Calculated properties

With PBEsol, we obtain for SrPbZrTiO6 (space group Pmm2) (on the lattice of BaSrZrTiO6) (remark: without LO-TO splitting) a top zone-centre optical mode of 760 1/cm. Calculations on AlGaIn2N4 (space group Pm, no. 6) (under uniaxial strain of +2% in the [001] direction) with PBEsol yield a volume of 13.3 Å^3/atom. With PBE, we obtain for VTiO4 (space group I-4m2, no. 119) (under uniaxial strain of +3.6% in the [001] direction) an average transverse strain of -1.054 %. Calculations on HgCdSTe (space group P3m1, no. 156) (+1.6% (0001) biaxial strain) with PBE yield a volume of 32.4 Å^3/atom. With SevenNet-0 (machine-learned potential), we obtain for Ag2Se (space group Cmce, no. 64) a Debye temperature ΘD from the average sound velocity of 121.7 K. Measurements on Ag2Se (P212121) find a Debye temperature of 141 K (298 K). With PBEsol, we obtain for Zn2HgCdS4 (space group P3m1, no. 156) (+1.2% (0001) biaxial strain) an E_strain of 1.973 meV atom⁻¹ and a mean in-plane stress σ∥ (positive = tensile) of 1.308 GPa. With MACE-MPA-0 (machine-learned potential), we obtain for AlNiTi (space group P3m1, no. 156) an E_form of -0.24 eV/atom. With PBE, we obtain for Mg2GeSiN4 (space group Pc, no. 7) (under uniaxial strain of +1.5% in the [010] direction) a volume of 11.5 Å^3/atom. With PBEsol, we obtain for HfSiO4 (space group P-3m1, no. 164) a reciprocal of the direction-averaged inverse hole effective mass of 1.338 m₀. With PBE+U, we obtain for AlCoTl2F7 (space group Imma, no. 74) an E_form of -2.80 eV/atom. With PBEsol, we obtain for HfSnPb2O6 (space group P4mm, no. 99) an electron band mass of 0.34 m₀. Calculations on GeHf3O8 (space group Cmmm) with r2SCAN yield a reciprocal of the direction-averaged inverse hole effective mass of 2.026 m₀. With PBE+D3(BJ), we obtain for bayerite (H3AlO3) (-3% (100) biaxial strain) a reciprocal of the direction-averaged inverse hole effective mass of 1.317 m₀, an E_strain of 10.68 meV atom⁻¹ and a mean in-plane stress σ∥ (positive = tensile) of -7.690 GPa. With r²SCAN0, we obtain for SnSi2O6 (space group C2, no. 5) a calculated band-gap energy of 6.37 eV. With PBEsol, we obtain for V6FeNi (space group Pm-3) an E_form of -0.20 eV/atom. With r2SCAN, we obtain for NiCoGeSi (space group Pmm2, no. 25) (-3% (100) biaxial strain) a maximum distance from Co to its first-shell neighbors of 3.132 angstrom and a perpendicular strain ε⊥ along the (100) normal of 5.666 %.